DFT results

crystal & symmetry & case & method & remark & result \\
\hline
Zn$_2$AuTi & Fm$\bar{3}$m & - & v2-sregTM & - & density of electronic states g(E) within roughly 0.4 eV on either side of the Fermi level 0.777 states/eV per atom \\
Au$_{12}$Ba & C2/m & - & OFR2 & doubtful & density of electronic states g(E) within roughly 0.4 eV on either side of the Fermi level 0.244 states/eV per atom \\
Ir$_4$NbMg$_3$ & P4/mmm & - & MS1 & - & density of electronic states g(E) within roughly 0.4 eV on either side of the Fermi level 0.265 states/eV per atom \\
LaMg$_2$ & P6$_3$/mmc & lead on the magnesium site (PbMg) (site 1 of 2), site fraction 1/24 & rev-vdW-DF2 & - & density of electronic states g(E) within roughly 0.4 eV on either side of the Fermi level 1.101 states/eV per atom \\
Pd$_4$PtSe$_8$ & R$\bar{3}$m & - & PBEsol & - & density of electronic states g(E) within roughly 0.4 eV on either side of the Fermi level 0.404 states/eV per atom; Voigt–Reuss–Hill shear modulus 18.28 GPa; Young's modulus E in the Hill approximation 49.08 GPa; second-order elastic constant C$_{11}$ 92.51 GPa; second-order elastic constant C$_{12}$ 46.53 GPa; second-order elastic constant C$_{13}$ 34.71 GPa \\
WC-type NbN & P-6m2 & Mo substituting for Nb, 1 in 18 & LDA & - & density of electronic states g(E) within roughly 0.4 eV on either side of the Fermi level 0.112 states/eV per atom \\
Sc$_3$AsTe & P2$_1$/m & - & OFR2 & - & density of electronic states g(E) within roughly 0.4 eV on either side of the Fermi level 0.794 states/eV per atom \\
IrCoTa$_2$Ge$_2$ & Cmm2 & - & LDA & doubtful: the average over energy may be far from the value at the Fermi level itself, and can even change the other way & density of electronic states g(E) within roughly 0.4 eV on either side of the Fermi level 0.511 states/eV per atom \\
BiSc$_4$Te$_3$ & Cmmm & - & LDA & - & density of electronic states g(E) within roughly 0.4 eV on either side of the Fermi level 0.645 states/eV per atom \\
Mo$_3$Ti$_2$S$_{10}$ & Cm & - & HLE17 & - & density of electronic states g(E) within roughly 0.4 eV on either side of the Fermi level 0.320 states/eV per atom \\
ZnAg$_2$AsS$_4$ & I$\bar{4}$ & - & LDA & - & density of electronic states g(E) within roughly 0.4 eV on either side of the Fermi level 0.303 states/eV per atom \\
Ni$_3$FeB$_2$ & C2 & neutral iron-on-nickel antisite (FeNi) (next to 4 B, 1 Fe and 10 Ni), 36 atoms/cell & r²SCAN & - & density of electronic states g(E) within roughly 0.4 eV on either side of the Fermi level 0.566 states/eV per atom; spin polarisation near the Fermi level -35.85 %; net spin magnetic moment per cell 19.82 μB; largest atomic spin magnetic moment 2.509 μB \\
Ga$_5$RuHf & P4/mmm & - & PBEsol & - & density of electronic states g(E) within roughly 0.4 eV on either side of the Fermi level 0.361 states/eV per atom \\
Al$_4$TaTi$_3$ & C2/m & - & r2SCAN+SOC & - & density of electronic states g(E) within roughly 0.4 eV on either side of the Fermi level 0.685 states/eV per atom \\
Ti$_2$Hf$_2$N & Cmmm & - & N12-SX & - & density of electronic states g(E) within roughly 0.4 eV on either side of the Fermi level 0.417 states/eV per atom \\
BiAgPd$_6$ & P4/mmm & - & r2SCAN+SOC & - & density of electronic states g(E) within roughly 0.4 eV on either side of the Fermi level 0.734 states/eV per atom \\